Simulation summary

Formula & Symmetry & Case & Functional & Result \\
\hline
Ba2ZrRuO6 & Fm-3m & - & PBEsol+DMFT & max. long-lived d moment (PM state) 1.689 μB; max. instantaneous d moment 2.049 μB \\
monoclinic BaPdO$_3$ & No. 12 & (100) slab, 4.9 Å film & PBEsol+DMFT & max. long-lived d moment (PM state) 0.000 μB; max. instantaneous d moment 1.108 μB \\
rhombohedral MgLa$_2$NbO$_6$ & No. 148 & (11$\bar{2}$0) slab, 5.7 Å film & PBEsol+DMFT & max. long-lived d moment (PM state) 0.679 μB; max. instantaneous d moment 1.473 μB \\
orthorhombic CrAl & No. 74 & neutral Al-on-Cr antisite, 36-atom cell & PBEsol+DMFT & max. long-lived d moment (PM state) 0.927 μB; max. instantaneous d moment 2.184 μB \\
tetragonal Hf$_3$MnIr$_2$ & No. 123 & - & PBEsol+DMFT & max. long-lived d moment (PM state) 0.085 μB; max. instantaneous d moment 1.701 μB; quasiparticle mass enhancement 1/Z 1.046 \\
L10 CoPt & - & Pt-site In, 12.5% In & PBEsol+DMFT & max. long-lived d moment (PM state) 1.389 μB; max. instantaneous d moment 1.823 μB \\
tetragonal Ba$_2$LaTi$_2$O$_7$ & No. 139 & - & PBEsol+DMFT & max. long-lived d moment (PM state) 0.225 μB; max. instantaneous d moment 1.253 μB \\
orthorhombic NiCu$_2$O$_4$ & No. 70 & Ni-site Pd, 1 in 4 & PBEsol+DMFT & max. long-lived d moment (PM state) 2.675 μB; max. instantaneous d moment 2.754 μB \\
tetragonal TiMn$_3$Ir$_2$Al$_2$ & No. 115 & Ti-site W, 1 in 4 & PBEsol+DMFT & max. long-lived d moment (PM state) 2.713 μB; max. instantaneous d moment 3.063 μB \\
tetragonal Zr$_2$Pt$_3$PdSi$_4$ & No. 115 & neutral Si interstitial, 40-atom cell & PBEsol+DMFT & max. long-lived d moment (PM state) 0.031 μB; max. instantaneous d moment 0.773 μB \\
CsMnAs & P4/nmm & - & PBEsol+DMFT & max. long-lived d moment (PM state) 3.403 μB; max. instantaneous d moment 3.593 μB \\
tetragonal Ti$_5$Co$_3$ & No. 123 & - & PBEsol+DMFT & max. long-lived d moment (PM state) 0.309 μB; max. instantaneous d moment 1.649 μB \\
orthorhombic distrontium cuprate (Sr$_2$CuO$_3$) & No. 71 & - & PBEsol+DMFT & max. long-lived d moment (PM state) 0.136 μB; max. instantaneous d moment 0.759 μB \\
tetragonal HfNbMn$_2$ & No. 123 & (110) slab, 6.5 Å film & PBEsol+DMFT & max. long-lived d moment (PM state) 1.455 μB; max. instantaneous d moment 2.420 μB; quasiparticle mass enhancement 1/Z 2.228 \\
CaAgNi4 & I-4m2 & - & PBEsol+DMFT & max. long-lived d moment (PM state) 0.239 μB; max. instantaneous d moment 0.989 μB; quasiparticle mass enhancement 1/Z 2.077 \\
SrAgVTe3 & P21/m & neutral V vacancy, 24-atom cell & PBEsol+DMFT & max. long-lived d moment (PM state) 2.415 μB; max. instantaneous d moment 2.756 μB \\
tetragonal CrPt$_5$As & No. 123 & Pt-site Pd (12-fold site), 1 in 20 & PBEsol+DMFT & max. long-lived d moment (PM state) 3.648 μB; max. instantaneous d moment 3.859 μB \\
V3PO7 & - & (11-20) film, about 8 Å thick (on the ordered crystal's own axes), with Ti for the outermost V & PBEsol+DMFT & max. long-lived d moment (PM state) 2.915 μB; max. instantaneous d moment 3.002 μB \\
tetragonal CrIr$_4$ & No. 87 & (001) slab, 5.7 Å film & PBEsol+DMFT & max. long-lived d moment (PM state) 3.745 μB; max. instantaneous d moment 3.953 μB \\
monoclinic TiNbS$_4$ & No. 10 & - & PBEsol+DMFT & max. long-lived d moment (PM state) 0.138 μB; max. instantaneous d moment 1.666 μB; quasiparticle mass enhancement 1/Z 1.107 \\
tetragonal Ni$_9$Zn$_2$Sb & No. 123 & neutral missing Sb atom, 48-atom cell & PBEsol+DMFT & max. long-lived d moment (PM state) 0.278 μB; max. instantaneous d moment 1.008 μB \\
ScNi2Al3 & P63/mmc & Au substituting for Ni, 1 in 16 & PBEsol+DMFT & max. long-lived d moment (PM state) 0.037 μB; max. instantaneous d moment 0.951 μB \\
hexagonal TiCrC & No. 189 & C-site P (9-fold site), 1 in 9 & PBEsol+DMFT & max. long-lived d moment (PM state) 0.617 μB; max. instantaneous d moment 1.998 μB \\
orthorhombic Hf$_2$CrN$_3$ & No. 71 & - & PBEsol+DMFT & max. long-lived d moment (PM state) 2.376 μB; max. instantaneous d moment 2.799 μB \\
TmNi4Au & F-43m & neutral Au-on-Tm antisite, 24-atom cell & PBEsol+DMFT & max. long-lived d moment (PM state) 0.218 μB; max. instantaneous d moment 1.016 μB \\
rhombohedral ordered Hf$_{0.5}$Ti$_{0.5}$C & No. 160 & Ti-site Mn (site 1 of 4), 25% Mn & PBEsol+DMFT & max. long-lived d moment (PM state) 2.222 μB; max. instantaneous d moment 2.691 μB \\
tetragonal Ni$_8$P & No. 139 & (101) slab, 9.4 Å film & PBEsol+DMFT & max. long-lived d moment (PM state) 0.395 μB; max. instantaneous d moment 1.029 μB; quasiparticle mass enhancement 1/Z 2.114 \\
tetragonal ZrWCoSi$_2$ & No. 119 & W-site Nb, 1 in 5 & PBEsol+DMFT & max. long-lived d moment (PM state) 0.591 μB; max. instantaneous d moment 1.727 μB \\
tetragonal CoPtNi$_2$Al$_4$ & No. 139 & - & PBEsol+DMFT & max. long-lived d moment (PM state) 0.425 μB; max. instantaneous d moment 1.369 μB \\
IrNi4 & - & (100) film, about 8 Å thick ({310} on the underlying cubic axes), with Pt for the outermost Ni & PBEsol+DMFT & max. long-lived d moment (PM state) 0.264 μB; max. instantaneous d moment 1.077 μB; quasiparticle mass enhancement 1/Z 1.565 \\
monoclinic Fe$_3$Si$_4$ & No. 12 & (001) slab, 13.3 Å film & PBEsol+DMFT & max. long-lived d moment (PM state) 1.080 μB; max. instantaneous d moment 1.913 μB; quasiparticle mass enhancement 1/Z 1.952 \\
Heusler TiCu$_2$In & No. 225 & - & PBEsol+DMFT & max. long-lived d moment (PM state) 0.209 μB; max. instantaneous d moment 1.691 μB \\